DFT results

Within LAK on r2SCAN geometries, an O atom (bonded to 2 In and 1 Ga; 2.78 Å from the defect) at interstitial H (charge +1; as a hydroxyl; nearest metals In at 2.4 Å, Ga at 2.6 Å, In at 2.7 Å, In at 2.9 Å and Ga at 3.2 Å) in amorphous In-Ga oxide (In:Ga = 3:1) (remark: such values missed their lab check; a learned potential made the glass) is found to have a quadrupole coupling C_Q of ¹⁷O of 4.64 MHz.
Within TASK on r2SCAN geometries, R3m InGaZnO4 with 25% of the Ga atoms replaced by W (3.1×10²¹ cm⁻³) (Ga and Zn on separate crystal planes, periodically arranged neutral dopants, cell fixed to the undoped r2SCAN one, site point group m, spin-orbit interaction omitted) (remark: not checked against measurements; another form is close in energy, and other methods may prefer it; dopant states pin the Fermi level, so the carrier count is an estimate) is found to have a magnetic moment per dopant of 2.88 μB, a magnetic moment on W of 2.09 μB and a magnetic moment on W's neighbors of 0.07 μB.
Within optB88-vdW//rev-vdW-DF2, Mo(PhEt) adsorbed on Mo(110) (PhEt: ethylbenzene) (remark: the same calculation in rev-vdW-DF2 missed its lab check) is found to have a formation energy (against Mo(s), CH4(g) and H2(g)) of 6.01 eV.
cleavage of the IrCl(OH)–Cl bond in gas-phase IrCl2(OH) was studied in PBE0-D3(BJ)//ωB97X-D3(BJ) (remark: not checked against measurements; a ground state's spin is unsure), where its bond dissociation energy at 0 K equals 2.79 eV.
bond cleavage in Ta(NH3)Br2* yielding Ta(NH2)Br2* + H* on ε-TaN(10-11) terminated by N atoms was studied in RPBE//rev-vdW-DF2, where its activation barrier from the adsorbed reactant equals 0.99 eV.
An O atom (bonded to 2 In and 1 Ga; 3.88 Å from the defect) at interstitial H (charge -1; as a hydroxyl; nearest metals Zn at 2.4 Å, Ga at 2.5 Å, In at 2.5 Å, In at 3.0 Å and Ga at 3.2 Å) in amorphous phase of In-Ga-Zn-O with 2:2:1 cation stoichiometry was studied in r2SCAN (remark: not checked against measurements; a learned potential made the glass; it may ionize in a larger cell; metals trap two of the electrons, and in HSE06 such forms are almost never as stable as charge +1; without the cell's charged background, about 0.2 eV higher per unit of positive charge; with the core hole its sign may differ), where its initial-state O 1s binding-energy shift (relative to its element's mean in the defect-free film) equals -0.28 eV and its initial-state O 1s binding-energy shift (relative to the same atom without the defect) equals 0.05 eV.
Within PBEsol, Ni substituting for Ti at the (011) twin boundary in C54 TiSi2 (one solute atom per 1.13 nm², with a the shortest axis and c the longest) (remark: not checked against measurements) is found to have a Rice-Wang change in the work of separation per solute atom (negative if embrittling) (solute at its most stable site on either fracture surface) of -1.64 eV.
Zr migration by the vacancy mechanism in Au (space group Fm-3m) (path: the lowest for long-range travel, on Au's site, paired with a vacancy of Au) was studied in r2SCAN (remark: the same calculation in PBEsol missed its lab check), where its migration volume (positive if pressure raises the barrier) equals 2.4 Å³, its slope of the migration barrier with tensile biaxial strain in the (111) plane (minimum over orientations) equals -25 meV/%, its slope of the migration barrier with tensile biaxial strain in the (111) plane (maximum over orientations) equals 0 meV/%, its slope of the migration barrier with tensile strain under uniaxial stress along [100] (minimum over orientations) equals -66 meV/% and its slope of the migration barrier with tensile strain under uniaxial stress along [100] (maximum over orientations) equals 31 meV/%.
An O atom (neighbours Zn at 2.01 Å (which has 4 O), In at 2.07 Å (4 O), In at 2.20 Å (6 O); 2.69 Å from the defect) at an O vacancy (charge +2; the missing O was bonded to 2 In and 2 Zn; nearest metals Zn at 2.1 Å, In at 2.3 Å, In at 2.5 Å, Zn at 3.0 Å and Zn at 3.1 Å) in amorphous In-Zn mixed oxide with a molar In-to-Zn ratio of 1:1 was studied in HSE06 on r2SCAN geometries (remark: such values missed their lab check; a learned potential made the glass), where its quadrupole coupling C_Q of ¹⁷O equals -2.82 MHz and its field-gradient asymmetry η equals 0.04.
Within HSE06, Al4Ca (space group I4/mmm) (remark: not checked against measurements) is found to have a product ρλ of resistivity and mean free path (constant mean free path, along a) of 15.3 ×10⁻¹⁶ Ω m², a product ρλ of resistivity and mean free path (constant mean free path, along c) of 40.8 ×10⁻¹⁶ Ω m² and a product ρλ of resistivity and mean free path (constant mean free path, averaged over directions) of 19.3 ×10⁻¹⁶ Ω m².
CsCl-type TiRe was studied in LAK (remark: not checked against measurements), where its Fermi surface area summed over both spins equals 49.3 Å⁻², its mean Fermi velocity equals 7.34 ×10⁵ m/s and its density of states at the Fermi level equals 0.780 states/(eV atom).
Within DD-PBE0 on HSE06 geometries, B on C's site next to B on C's site in 4H-SiC (space group P63mc) (4H polytype, charge +1, spin 1/2, on the quasi-cubic site of C and the quasi-cubic site of C, about C1 symmetry, nucleus: Si with 3 C at 1.88 to 1.89 Å and 1 B at 1.95 Å, 3.46 Å from the atom with the most spin) (remark: probably depends on the cell's size; the isotropic part lacks core polarization) is found to have an isotropic ²⁹Si hyperfine coupling a of 10.7 MHz and an axial ²⁹Si hyperfine coupling b (A∥ = a + 2b) of -3.57 MHz.
Within r2SCAN, a defect pair of copper at an interstitial site and tin substituting for silicon in low quartz (silicon dioxide) (defect charge of +1) is found to have a Bader charge of O (one atom 3.3 Å from the defect's centre) of -1.58 e, a Bader charge of O (mean over 2 atoms 3.4 Å from the defect's centre) of -1.63 e, a Bader charge of Si (one atom 3.5 Å from the defect's centre) of 3.25 e, a Bader charge of O (one atom 3.6 Å from the defect's centre) of -1.63 e, a Bader charge of Si (one atom 4.0 Å from the defect's centre) of 3.25 e and a Bader charge of Si (mean over 2 atoms 4.1 Å from the defect's centre) of 3.25 e.
Within LAK, B2 HfRu (space group Pm-3m) (cell and coordinates from the r²SCAN meta-GGA) is found to have a product ρλ of resistivity and mean free path (constant mean free path) of 25.5 ×10⁻¹⁶ Ω m².
Within ωB97X-D3(BJ), the gas-phase insertion Pt(CH3)2(cod) + SiH2 → Pt(SiH2CH3)(CH3)(cod) (cod: 1,5-cyclooctadiene) is found to have a Pt-C distance (broken bond, in the product) of 3.52 Å, a Pt-C Mayer bond order (broken bond, in the product) of 0.00, a Pt-Si distance (new bond in the product) of 2.31 Å, a Pt-Si Mayer bond order (new bond in the product) of 0.93, a Si-C distance (new bond in the product) of 1.88 Å and a Si-C Mayer bond order (new bond in the product) of 1.10.
an unsupported (001) nanosheet comprising 7 cationic layers of t-Hf0.5Zr0.5O2 (P42/nmc) (indices based on a 3.6 × 3.6 × 5.2 Å unit cell, layered Hf/Zr ordering, bare surfaces) was studied in HSE06 on r2SCAN+rVV10 geometries (remark: this method missed its lab check; the k-mesh can miss a band edge), where its ionisation energy (from the bulk band edge, mean of both faces) equals 8.96 eV.
A defect pair of carbon at an interstitial site and a substitutional sulfur dopant in diamond cubic silicon (charge +1, spin 1/2, about Cs symmetry, nucleus: Si with 4 Si at 2.35 Å, 5.43 Å from the atom with the most spin, mean of 2 alike) was studied in r2SCAN on HSE06 geometries (remark: the isotropic part lacks core polarization), where its isotropic ²⁹Si hyperfine coupling a equals -3.90 MHz and its axial ²⁹Si hyperfine coupling b (A∥ = a + 2b) equals -1.12 MHz.
Within r2SCAN, an O atom (bonded to 3 In and 1 Zn; 3.44 Å from the defect) at interstitial H (charge +1; as a hydroxyl; nearest metals In at 2.5 Å, In at 2.7 Å, In at 2.8 Å, Zn at 2.8 Å and In at 2.9 Å) in amorphous phase of In-Ga-Zn-O with 2:1:2 cation stoichiometry (remark: such values missed their lab check; a learned potential made the glass; includes a lasting rearrangement of the glass) is found to have a quadrupole coupling C_Q of ¹⁷O of 1.61 MHz and a field-gradient asymmetry η of 0.36.
N on O's site in β-Ga2O3 (space group C2/m) (in its lowest form at each charge) was studied in HSE06 (remark: the supercell may bias an open shell's anisotropy; not checked against measurements), where its lowest principal value of the elastic dipole (positive if it expands the crystal) (charge 0) equals 0.3 eV, its middle principal value of the elastic dipole (positive if it expands the crystal) (charge 0) equals 2.9 eV and its highest principal value of the elastic dipole (positive if it expands the crystal) (charge 0) equals 3.8 eV.
Within r2SCAN, arsenic substituted for silicon at the (112)[1-10] symmetrical tilt grain boundary in C11b-structured WSi2 (lowest-energy site, one solute atom per 0.82 nm²) is found to have a shortest As-Si distance from the solute of 2.39 Å, a shortest As-W distance from the solute of 2.48 Å, a Bader charge of the As solute of -0.74 e and a Voronoi volume of the As solute of 17.1 Å³.
Within r2SCAN+rVV10, KNbO3 crystallized in a perovskite lattice ((001) film at +3% biaxial strain, space group Amm2) (remark: not checked against measurements) is found to have a strain energy relative to the stress-free cell of 47.3 meV per formula unit and a mean in-plane stress (positive if tensile) of 4.1 GPa.
the gas-phase reaction CH3C(CH2)CH3 → CH3CCH2 + CH3 was studied in RPBE//PBE0-D3(BJ) (remark: not checked against measurements), where its reaction enthalpy at 298 K equals 367.9 kJ/mol.
polar orthorhombic HfO2 (space group Pca2₁) ((101) thin film under +2% epitaxial strain, equal biaxial, single-domain, Cartesian 1 along the longest lattice vector, 3 along +P with fluorite as the zero of polarization) was studied in r2SCAN+rVV10, where its clamped-ion piezoelectric constant e33 equals 0.61 C/m², its internal-strain part of the piezoelectric constant e33 equals -2.06 C/m² and its clamped-ion elastic constant C33 equals 441 GPa.
polar orthorhombic (Pca21) Hf0.5Zr0.5O2 with Sr on 3.12% of the cation sites and compensating vacancies on 1.56% of the O sites ((001) film at -1% biaxial strain, one quasi-random Zr16Hf15SrO63 cell) was studied in PBEsol (remark: not checked against measurements), where its mean static permittivity (at fixed strain) equals 23.5, its static permittivity normal to the film (at fixed strain) equals 25.1, its mean optical permittivity equals 5.27, its static permittivity along the long axis a (at fixed strain) equals 20.7, its static permittivity along b (at fixed strain) equals 24.8 and its static permittivity along the polar axis c (at fixed strain) equals 25.1.